DFT results

formula, space group, functional, result
GaCu3Zr2, No. 69, r2SCAN, 450 nm reflectance 48 %; 550 nm reflectance 58 %; 633 nm reflectance 59 %; 650 nm reflectance 59 %
C14H10Cl2O2, No. 2, r2SCAN+rVV10, formation enthalpy -0.17 eV atom⁻¹
V5MgO12, No. 1, r2SCAN+U, depth of the opposite-spin VBM below the overall VBM 1.69 eV; opposite-spin conduction band edge above the CBM 0.27 eV
CoLi2GeS4, No. 7, r2SCAN, magnetization M 0.00 μB per atom
C12H17N3O2, P-1, r2SCAN+rVV10, conduction-band effective mass 3.70 m_e
Ga2InKCl8, No. 164, HSE06, calculated bandgap 4.55 eV
Li3Al3(PO4)3(OH)2F, P1, r2SCAN, number of electrons in occupied 2p states per O atom 5.1; band center ε_2p − E_VBM of occupied O states -2.91 eV; number of electrons in occupied 2p states per F atom 5.7; band center ε_2p − E_VBM of occupied F states -4.27 eV
BaCr2S3, Cmcm, r2SCAN, modulus of rigidity (G) 17.1 GPa; Young's modulus of elasticity 44.5 GPa; Poisson's ratio 0.30; mass density 4.12 g cm⁻³; K 35.1 GPa; universal anisotropy 0.73
Ti2PdS4, No. 12, r2SCAN, unscreened Drude plasma energy 2.01 eV; lowest of the three principal unscreened plasma energies 1.63 eV; energy of the lowest plasmon mode 20.58 eV; solar energy absorption of an opaque layer 54 %; luminous transmittance of a 10 nm thick film 40 %; spectral width of the hyperbolic regime 0.00 eV
rubidium tetratitanate, No. 12, r2SCAN, average Bader volume of Rb 24.6 Å³; average Bader volume of Ti 7.1 Å³; average Bader volume of O 14.5 Å³
Ta9VO25, I-4, r2SCAN, incompressibility 186 GPa
Ag3CrP2O8, No. 12, r2SCAN+U shifted to the HSE06 gap, refractive index at 589 nm nearly normal to the ab plane 1.96; refractive index at 589 nm in a direction 10° from the a axis 1.98; refractive index at 589 nm nearly normal to the ac plane 1.99
SnIn3Ba, No. 44, r2SCAN, number of electrons in occupied 5p states per Ba atom 6.0; barycentre of the filled part of the Ba 5p band referenced to the Fermi energy -14.70 eV; number of electrons in occupied 5s states per In atom 1.2; barycentre of the filled part of the In 5s band referenced to the Fermi energy -5.67 eV; number of electrons in occupied 5p states per In atom 2.2; barycentre of the filled part of the In 5p band referenced to the Fermi energy -3.19 eV
C21H21ClSn, No. 146, r2SCAN + spin-orbit coupling, spin splitting of the valence band 3 meV; spin splitting ΔCB 0.00 meV
Pd5VP, No. 123, r2SCAN, formation enthalpy -0.44 eV atom⁻¹
Ga2Ni6Sc3, No. 229, r2SCAN, volume-normalised absorption cross-section of a small spherical particle in water over 400–700 nm 16 μm²/μm³; volume-normalised absorption cross-section of a small spherical particle in water over 700–1350 nm 4.2 μm²/μm³